Simulation summary

DFT-r2SCAN run on Ca3Cu4Ti3 [Pmma] finished: density ρ = 4.08 g/cm^3, decomposition energy (negative if stable) = 17 meV per atom, cohesive energy (E_coh) = 3.68 eV atom⁻¹, electronic density of states at the Fermi level N(EF) = 0.56 per eV per atom
DFT-r2SCAN run on GdO9Ta3 [P21/m] (remark: the magnetic order is undecided) finished: max. atomic moment = 6.89 Bohr magnetons, Js = 0.00 T, ferromagnetic stabilization energy relative to the lowest competing magnetic order = 0.0 meV per magnetic atom
DFT-r2SCAN run on CaTiAs2 [P4/nmm] finished: formation energy = -1.0 eV atom⁻¹
DFT-r2SCAN run on Sr2NiFeN2 [P42/mnm] finished: magnetization M = 0.0 Bohr magnetons per atom
DFT-r2SCAN run on Ga3Pd4Y(10-15) surface [P63/mmc] finished: surface formation energy = 1.2 J/m²
r2SCAN+U run on Cu3Li2O4 [C2/m] finished: shear modulus μ = 47 GPa, E-modulus = 127 GPa
r2SCAN+rVV10 run on AgLaO5Sb2 [P21] finished: formation energy = -2.0 eV atom⁻¹
DFT-r2SCAN run on AgFe3Ru3 [Pmm2] finished: calculated band-gap energy = 0.0 eV
r2SCAN+DMFT at 600 K with a fixed double counting, paramagnetic run on LiNbFeAl [F-43m], double counting: fixed, bands: r2scan, kelvin: 600 finished: energy gap from paramagnetic DMFT = 0.0 eV, max. long-lived local moment mz (DMFT, PM phase) = 0.56 Bohr magnetons, maximum root-mean-square z component of the instantaneous local moment in DMFT = 1.76 Bohr magnetons
DFT-r2SCAN run on TiMo2Fe2Ru4Zn2Sb [I4/mmm] finished: max. atomic moment = 2.00 Bohr magnetons, Js = 0.00 T, spin polarization ratio at the Fermi energy (absolute value) = 0.00 %, ferromagnetic stabilization energy relative to the lowest competing magnetic order = -13 meV per magnetic atom
DFT-HSE06 run on MgO3Tc [R3c] finished: magnetization M = 0.0 Bohr magnetons per atom
r2SCAN+rVV10 run on MoNi3As3 [Pmmn] finished: density ρ = 8.53 g/cm^3, decomposition energy (negative if stable) = 112 meV per atom, cohesive energy (E_coh) = 4.49 eV atom⁻¹, electronic density of states at the Fermi level N(EF) = 0.48 per eV per atom
DFT-r2SCAN run on Al2S4Sr [I-4] finished: magnetization M = 0.0 Bohr magnetons per atom
r2SCAN+U run on Cu2NiO3 [Pmmn] finished: formation energy = -0.9 eV atom⁻¹
r2SCAN+rVV10 run on GeSc2Se5 [P21/c] finished: calculated direct band gap = 1.37 eV
DFT-r2SCAN run on Al2O3 [Cmc21] finished: compression modulus = 93 GPa; vs measured: Al2O3 (phase not stated): bulk modulus 250.5 GPa (isothermal, ultrasonic)
r2SCAN+rVV10 run on GaO6Sb3 [P21/m] finished: cell volume per atom = 16 Å³ per atom
DFT-r2SCAN run on B4Si3 [P-1] finished: density ρ = 2.44 g/cm^3, decomposition energy (negative if stable) = 74 meV per atom, cohesive energy (E_coh) = 5.50 eV atom⁻¹, electronic density of states at the Fermi level N(EF) = 0.05 per eV per atom
r2SCAN+rVV10 run on CuGaP [P-3m1] finished: density ρ = 5.44 g/cm^3, decomposition energy (negative if stable) = 228 meV per atom, cohesive energy (E_coh) = 3.69 eV atom⁻¹, electronic density of states at the Fermi level N(EF) = 0.15 per eV per atom
r2SCAN+rVV10 run on Y2MoO7 [P21212] finished: density ρ = 4.85 g/cm^3, decomposition energy (negative if stable) = 53 meV per atom, cohesive energy (E_coh) = 6.35 eV atom⁻¹
DFT-r2SCAN run on AcO2PTh [P3m1] finished: cell volume per atom = 21 Å³ per atom
r2SCAN+rVV10 run on OsSe6 [P21] finished: cell volume per atom = 25 Å³ per atom
DFT-r2SCAN run on AlCo3FeGaScTi [R3m] finished: max. atomic moment = 2.15 Bohr magnetons, Js = 0.00 T, spin polarization ratio at the Fermi energy (absolute value) = 0.00 %, ferromagnetic stabilization energy relative to the lowest competing magnetic order = -8 meV per magnetic atom
r2SCAN+U run on Cu4FeMnO6 [Cm] finished: shear modulus μ = 41 GPa, E-modulus = 110 GPa
r2SCAN+rVV10 run on Sb2Si2Te [P21/c] finished: cell volume per atom = 29 Å³ per atom
DFT-r2SCAN run on Ge2N [P-3] finished: formation energy = 0.1 eV atom⁻¹
DFT-r2SCAN run on Ti3B [Pnma] finished: density ρ = 4.56 g/cm^3, decomposition energy (negative if stable) = 23 meV per atom, cohesive energy (E_coh) = 5.48 eV atom⁻¹, electronic density of states at the Fermi level N(EF) = 0.55 per eV per atom
r2SCAN+rVV10 run on Ag3As2 [P4/mmm] finished: magnetization M = 0.0 Bohr magnetons per atom
r2SCAN+U run on O2V [C2/c] (remark: not an altermagnet) finished: maximum spin polarization of the current over all directions = 0.00 %, largest altermagnetic band splitting = 0.00 eV, mean altermagnetic band splitting = 0.000 eV
rev-vdW-DF2 run on PdSe6Ta2 [C2/m] finished: cell volume per atom = 22 Å³ per atom
DFT-r2SCAN run on Mn5NbRu4 [Amm2], no spin finished: density ρ = 10.19 g/cm^3, cohesive energy (E_coh) = 4.41 eV atom⁻¹, electronic density of states at the Fermi level N(EF) = 1.285 per eV per atom
DFT-r2SCAN run on Si2Tl5 [P21/c] finished: density ρ = 9.36 g/cm^3, decomposition energy (negative if stable) = 46 meV per atom, cohesive energy (E_coh) = 2.78 eV atom⁻¹, electronic density of states at the Fermi level N(EF) = 0.35 per eV per atom